Simulation summary

When a Zn atom (with a share of the trapped electrons; neighbours O at 1.92, 2.09 and 2.09 Å; nearest metal Zn at 2.32 Å; 2.51 Å from the defect) at interstitial H (charge -1; as a hydroxyl; nearest metals Zn at 2.4 Å, Zn at 2.4 Å, Zn at 2.5 Å, Zn at 2.5 Å and Ga at 2.6 Å) in InGaZnO4 (amorphous, low density, 4.75 g/cm³) is calculated with HSE06 on r2SCAN geometries (remark: such values missed their lab check; a learned potential made the glass; it may ionize in a larger cell; metals trap two of the electrons, and in HSE06 such forms are almost never as stable as charge +1), the ⁶⁷Zn quadrupolar coupling constant C_Q is -24.1 MHz and the quadrupolar asymmetry is 0.58.
When a Zn atom (bonded to 4 O; 3.18 Å from the defect) at interstitial H (charge -1; as a hydroxyl; nearest metals Zn at 2.2 Å, Zn at 2.4 Å, Zn at 2.4 Å, Zn at 2.4 Å and Zn at 2.4 Å) in In-Zn-O in the amorphous phase (In:Zn at. ratio 1:3) is calculated with HSE06 on r2SCAN geometries (remark: such values missed their lab check; a learned potential made the glass; it may ionize in a larger cell; metals trap two of the electrons, and in HSE06 such forms are almost never as stable as charge +1), the ⁶⁷Zn quadrupolar coupling constant C_Q is 11.3 MHz.